First-principles data

B8Ba23HgO24Sb8 (No. 156), (11-20) facet | DFT-r2SCAN | IP: 2.36 eV
BaPbTe2 (No. 141) | DFT-HSE06 | calculated direct gap Eg^dir: 2.13 eV | calculated band gap with SOC: 1.21 eV
AlCd2O6Ta (No. 14) | an optimally tuned hybrid (PBE-based) | tuned short-range Fock exchange fraction α: 24.7 % | spread of the Wannier function used for tuning: 1.07 Å²
NiO3Te (No. 62) | r²SCAN+U | rigidity modulus: 66 GPa | Young's modulus E: 166 GPa
ClI2Y2 (No. 12) | the study of doping limits (r²SCAN+rVV10, against HSE06's band edges) | n-type pinning energy below the CBM: -0.79 eV
Al4AuNa3O24Si8 (No. 3) | DFT-HSE06 | calculated band gap with SOC: 4.07 eV
FeNi11Al4 (I4/mmm) | DFT-r2SCAN | rigidity modulus: 93 GPa | Young's modulus E: 242 GPa
K2O3Sn (No. 62), start: r²SCAN | G0W0 from r²SCAN | minimum direct gap from r²SCAN-based G₀W₀: 4.88 eV | difference between the direct and fundamental band gaps (G0W0 from r2SCAN): 0.00 eV
o-N4Zr3 | DFT-r2SCAN | crystal density: 6.30 g/cm^3 | cohesive energy: 6.98 eV per atom [observed: N4Zr3 (phase not stated): density = 5.9 g/cm³]
orthorhombic S2Si, (100) facet | r²SCAN+rVV10 | surface formation energy: 0.13 J m⁻²
Ca2CsLiO10Re2 (No. 63) | DFT-r2SCAN | calculated band gap: 2.15 eV
AlLaO5Sr2 (No. 46) | DFT-r2SCAN | net magnetization: 0.00 μ_B/atom
BaCuGeN (No. 129) | DFT-PBEsol | crystal density: 6.42 g/cm^3 | total density of states (TDOS) at EF: 0.43 per eV per atom
calcite-type CMgO3 | GW (G0W0 from r²SCAN) | calculated band gap: 9.14 eV
OPb (No. 54) | r²SCAN+rVV10 | net magnetization: 0.00 μ_B/atom
AlCoMnPt (No. 129) | DFT-r2SCAN | volume: 13.1 Å^3/atom
Mg3O6Te (No. 15) | DFT-r2SCAN | volume: 11.5 Å^3/atom
CoO3Sc (No. 62) | DFT-r2SCAN | net magnetization: 0.00 μ_B/atom
double perovskite La2MgO6Sn | r²SCAN+U, scaled to measurement | photoluminescence (PL) emission energy of divalent manganese from r2SCAN with a Hubbard U correction: 1.73 eV
FN3O2S4 (No. 14) | r²SCAN+rVV10 | volume: 15.7 Å^3/atom
(SF6)(F2) (R-3), (11-20) surface | r²SCAN+rVV10 (remark: perhaps lowered by a distortion) | surface formation energy: 0.05 J m⁻²
Tb2Tc3Ga (R-3m), (0001) surface | RPBE | O adsorption energy (RPBE): -1.02 eV | N adsorption energy (RPBE): -1.30 eV | RPBE adsorption energy of N relative to that of O: -0.29 eV
KO3Tc (No. 65) | DFT-r2SCAN (remark: the magnetic order is undecided) | maximum magnetic moment on an individual atom: 0.42 μB | volume magnetization μ0M: 0.00 T | Fermi-level spin polarization magnitude: 0.00 % | energy change from FM to the most stable non-FM ordering: -1 meV per magnetic atom
beta-SeSn, Sb at the Se position (SbSe) | the study of a defect (r²SCAN+rVV10, against HSE06's band edges) | ΔHf of the defect at EF = E_VBM + Eg/2 in its most favorable growth limit: 0.70 eV
AsS3Sc6 (No. 11) | DFT-r2SCAN | rigidity modulus: 49 GPa | Young's modulus E: 125 GPa
Ge13Lu3Ru4 (No. 223), (110) facet | DFT-PBEsol | work function φ: 4.23 eV
MgSnY (No. 139), H interstitial (H_{i}) | DFT-r2SCAN | binding energy for single-H insertion: 0.27 eV | change in cell volume induced by one extra hydrogen atom: -1.7 Å^3 | change in total cell magnetisation on addition of one hydrogen atom: 0.00 μB
F7GaSn (No. 4) | r²SCAN+rVV10 | crystal density: 4.99 g/cm^3 | ΔE vs. competing phases: 24 meV atom⁻¹ | cohesive energy: 4.18 eV per atom
Ca14H4O39Ti13 (No. 6) | r²SCAN+U | net magnetization: 0.00 μ_B/atom
Cd (No. 194), face: (0 0 1) | r²SCAN+rVV10 | Wulff-shape surface energy Σγ_hkl A_hkl/ΣA_hkl: 0.60 J m⁻² | Wulff shape flatness: 1.43 | elongation of the crystal's equilibrium form: 1 | energy of formation for a particle 5 nanometres in size: 0.116 eV per atom | area fraction of {0001} facets in the Wulff shape: 38 % [observed: Cd (phase not stated): mean surface energy = 0.675 J/m² (563 to 573 K)]
beta-Ge2Mo (No. 139), (101) facet | r²SCAN+rVV10 | work function φ: 5.00 eV
ordered Ba0.5Ca0.5Te (No. 164) | r²SCAN+rVV10 | K0: 36 GPa